Simulation summary

formula; case; theory; remark; result
non-crystalline In-Ga oxide of metal composition In:Ga = 1:5; "Ga atom (bonded to 4 O; to 5 O without the defect; 3.95 Å from the defect) at an O vacancy holding one H (charge +1; as H on metal; the missing O was bonded to 1 In and 2 Ga; nearest metals Ga at 1.7 Å, Ga at 1.8 Å, In at 2.6 Å, Ga at 3.3 Å and In at 3.7 Å)"; LAK on r2SCAN geometries; "such values missed their lab check; a learned potential made the glass"; gallium-71 quadrupolar coupling C_Q -18.4 MHz
non-crystalline Ga-Zn oxide of metal composition Ga:Zn = 1:1; "Ga atom (bonded to 4 O; 2.62 Å from the defect) at interstitial H (charge -1; as a hydroxyl; nearest metals Zn at 2.4 Å, Zn at 2.5 Å, Ga at 2.6 Å, Ga at 2.7 Å and Zn at 2.7 Å)"; HSE06 on r2SCAN geometries; "such values missed their lab check; a learned potential made the glass; metals trap two of the electrons; includes a lasting rearrangement of the glass; the sign means little, as η is near 1"; gallium-71 quadrupolar coupling C_Q -6.5 MHz
amorphous In-Ga-Zn oxide (In:Ga:Zn = 1:3:2); "Ga atom (bonded to 4 O; 3.68 Å from the defect) at an O vacancy with one H 2.5 Å away (charge -1; as H on metal; the missing O was bonded to 2 In, 1 Ga and 1 Zn; the metals nearest to the vacant site are In at 1.8 Å, In at 1.9 Å, Ga at 2.3 Å, Zn at 2.5 Å and Zn at 3.7 Å)"; DFT-r2SCAN; "such values missed their lab check; a learned potential made the glass; metals trap two of the electrons, and in HSE06 such forms are almost never as stable as charge +1"; "gallium-71 quadrupolar coupling C_Q 17.2 MHz; asymmetry η_Q of the quadrupole coupling tensor 0.55"
amorphous InGaZnO_x (In/Ga/Zn molar ratio 3/2/1); Ga atom (bonded to 5 O at 1.86 to 2.20 Å), quenched structure 8, no defects; DFT-r2SCAN; "such values missed their lab check; a learned potential made the glass; the sign means little, as η is near 1"; "gallium-71 quadrupolar coupling C_Q 3.2 MHz; asymmetry η_Q of the quadrupole coupling tensor 1"
amorphous InGaZnO_x (In/Ga/Zn molar ratio 2/1/1); "Ga atom (bonded to 4 O; 3.83 Å from the defect) at interstitial H (charge -1; as H on metal; nearest metals In at 1.8 Å, In at 2.7 Å, Zn at 2.8 Å, Zn at 2.9 Å and Zn at 3.5 Å)"; DFT-r2SCAN; "such values missed their lab check; a learned potential made the glass; usually not the lowest form at this charge; the sign means little, as η is near 1"; "gallium-71 quadrupolar coupling C_Q 16.8 MHz; asymmetry η_Q of the quadrupole coupling tensor 0.92"
amorphous InGaZnO_x (In/Ga/Zn molar ratio 2/3/1); "Ga atom (bonded to 4 O; 3.98 Å from the defect) at interstitial H (charge -1; as H on metal; nearest metals In at 1.7 Å, Zn at 2.7 Å, Zn at 2.9 Å, Ga at 3.3 Å and Ga at 3.8 Å)"; HSE06 on r2SCAN geometries; "such values missed their lab check; a learned potential made the glass; usually not the lowest form at this charge; includes a lasting rearrangement of the glass"; gallium-71 quadrupolar coupling C_Q -9.4 MHz
amorphous Ga2O3; "Ga atom (bonded to 5 O; 3.37 Å from the defect) at interstitial H (charge -1; as a hydroxyl; nearest metals Ga at 2.4 Å, Ga at 2.5 Å, Ga at 2.8 Å, Ga at 3.0 Å and Ga at 3.0 Å)"; HSE06 on r2SCAN geometries; "such values missed their lab check; a learned potential made the glass; metals trap two of the electrons; includes a lasting rearrangement of the glass; the sign means little, as η is near 1"; gallium-71 quadrupolar coupling C_Q -19.6 MHz
non-crystalline Ga-Zn oxide of metal composition Ga:Zn = 2:1; Ga atom (bonded to 4 O at 1.82 to 1.86 Å) (the highest in coupling of 4 such), quenched structure 8, no defects; HSE06 on r2SCAN geometries; "such values missed their lab check; a learned potential made the glass"; gallium-71 quadrupolar coupling C_Q 17.6 MHz
amorphous InGaZnO4 quenched at 3 K/ps; "Ga atom (bonded to 4 O; 3.83 Å from the defect) at an O vacancy with one H 2.9 Å away (charge -1; as H on metal; the missing O was bonded to 3 In; the metals nearest to the vacant site are In at 1.9 Å, In at 1.9 Å, In at 2.0 Å, Zn at 2.9 Å and Ga at 3.5 Å)"; HSE06 on r2SCAN geometries; "such values missed their lab check; a learned potential made the glass; metals trap two of the electrons, and in HSE06 such forms are almost never as stable as charge +1; includes a lasting rearrangement of the glass"; gallium-71 quadrupolar coupling C_Q -18.5 MHz
amorphous InGaZnO_x (In/Ga/Zn molar ratio 1/4/1); "Ga atom (bonded to 4 O; 3.82 Å from the defect) at interstitial H (charge -1; as H on metal; nearest metals Ga at 1.6 Å, Zn at 1.8 Å, Ga at 2.8 Å, Ga at 2.9 Å and Ga at 3.0 Å)"; DFT-r2SCAN; "such values missed their lab check; a learned potential made the glass; usually not the lowest form at this charge"; "gallium-71 quadrupolar coupling C_Q 18.4 MHz; asymmetry η_Q of the quadrupole coupling tensor 0.14"
non-crystalline In-Ga oxide of metal composition In:Ga = 1:1; "Ga atom (neighbours O at 1.84, 1.88 and 1.90 Å; H at 1.54 Å; nearest metal In at 3.02 Å; 1.54 Å from the defect) at an O vacancy with one H 3.7 Å away (charge -1; as H on metal; the missing O was bonded to 1 In and 2 Ga; the metals nearest to the vacant site are In at 1.5 Å, In at 2.0 Å, In at 2.4 Å, In at 3.3 Å and Ga at 3.3 Å)"; LAK on r2SCAN geometries; "such values missed their lab check; a learned potential made the glass; it may ionize in a larger cell; metals trap two of the electrons, and in HSE06 such forms are almost never as stable as charge +1"; "gallium-71 quadrupolar coupling C_Q -31.8 MHz; asymmetry η_Q of the quadrupole coupling tensor 0.09"
amorphous In-Ga-Zn oxide (In:Ga:Zn = 2:1:2); Ga atom (bonded to 5 O at 1.86 to 2.07 Å), defect-free, quenched sample 5; HSE06 on r2SCAN geometries; "such values missed their lab check; a learned potential made the glass"; gallium-71 quadrupolar coupling C_Q -10.1 MHz
non-crystalline Ga-Zn oxide of metal composition Ga:Zn = 1:2; "Ga atom (bonded to 4 O; 3.42 Å from the defect) at interstitial H (charge -1; as H on metal; nearest metals Zn at 1.6 Å, Zn at 1.8 Å, Ga at 3.2 Å, Ga at 3.4 Å and Zn at 3.5 Å)"; DFT-r2SCAN; "such values missed their lab check; a learned potential made the glass; usually not the lowest form at this charge; includes a lasting rearrangement of the glass"; "gallium-71 quadrupolar coupling C_Q 9.2 MHz; asymmetry η_Q of the quadrupole coupling tensor 0.81"
non-crystalline In-Ga oxide of metal composition In:Ga = 1:2; "Ga atom (bonded to 5 O; 3.96 Å from the defect) at an O vacancy (charge 0; the missing O was bonded to 3 In and 1 Ga; nearest metals In at 1.7 Å, Ga at 2.1 Å, In at 2.3 Å, In at 2.4 Å and Ga at 3.0 Å)"; HSE06 on r2SCAN geometries; "such values missed their lab check; a learned potential made the glass"; gallium-71 quadrupolar coupling C_Q 12.0 MHz
amorphous In-Ga oxide (In:Ga = 2:1); "Ga atom (bonded to 4 O; to 5 O without the defect; 2.43 Å from the defect) at interstitial H (charge -1; as a hydroxyl; nearest metals Ga at 2.4 Å, In at 2.5 Å, In at 2.6 Å, In at 2.6 Å and In at 2.9 Å)"; LAK on r2SCAN geometries; "such values missed their lab check; a learned potential made the glass; it may ionize in a larger cell; metals trap two of the electrons, and in HSE06 such forms are almost never as stable as charge +1"; gallium-71 quadrupolar coupling C_Q -22.8 MHz
amorphous InGaZnO_x (In/Ga/Zn molar ratio 1/3/6); "Ga atom (bonded to 4 O; 2.89 Å from the defect) at interstitial H (charge +1; as a hydroxyl; nearest metals Ga at 2.2 Å, Zn at 2.3 Å, Zn at 2.3 Å, Zn at 2.7 Å and Zn at 2.8 Å)"; HSE06 on r2SCAN geometries; "such values missed their lab check; a learned potential made the glass; includes a lasting rearrangement of the glass"; gallium-71 quadrupolar coupling C_Q -26.3 MHz
non-crystalline Ga-Zn oxide of metal composition Ga:Zn = 5:1; "Ga atom (bonded to 6 O; 3.35 Å from the defect) at interstitial H (charge -1; as H on metal; nearest metals Ga at 1.5 Å, Zn at 2.2 Å, Ga at 2.7 Å, Ga at 3.0 Å and Ga at 3.3 Å)"; LAK on r2SCAN geometries; "such values missed their lab check; a learned potential made the glass; usually not the lowest form at this charge; includes a lasting rearrangement of the glass"; gallium-71 quadrupolar coupling C_Q 23.9 MHz
amorphous InGaZnO_x (In/Ga/Zn molar ratio 1/2/1); Ga atom (bonded to 4 O at 1.80 to 1.94 Å), quenched structure 8, no defects; HSE06 on r2SCAN geometries; "such values missed their lab check; a learned potential made the glass"; gallium-71 quadrupolar coupling C_Q 17.6 MHz
amorphous InGaZnO_x (In/Ga/Zn molar ratio 1/1/4); "Ga atom (bonded to 4 O; 3.62 Å from the defect) at an O vacancy (charge 0; the missing O was bonded to 1 In and 3 Zn; nearest metals Zn at 1.5 Å, Zn at 1.6 Å, Zn at 1.6 Å, In at 2.4 Å and Zn at 3.6 Å)"; LAK on r2SCAN geometries; "such values missed their lab check; a learned potential made the glass; the sign means little, as η is near 1"; gallium-71 quadrupolar coupling C_Q 10.4 MHz